formula  system  theory  remark  mean Bader charge of the Ge bonded to it (before the kick) [e]
initially bare Ge(100), with buckled dimers (p(2×2)), then modified (added F: 6.3 per nm²)  recoil ejection of F from the surface, kick along the outward normal to the F atom, which has 1 F-Ge bond to the surface and is outermost, 1.28 nm² cell at 0 K  r2SCAN  Bader's method divides the host's own bonds unreliably  0.66
Si0.5Ge0.5(100)-(2×1), with one H on each dimer atom, then modified (added HCl: 0.8 per nm²)  recoil ejection of H from the surface, kick along the outward normal to the H atom, which has 1 H-Ge bond to the surface and lies 0.41 Å below the highest atom, 1.22 nm² cell at 0 K  r2SCAN  Bader's method divides the host's own bonds unreliably  0.13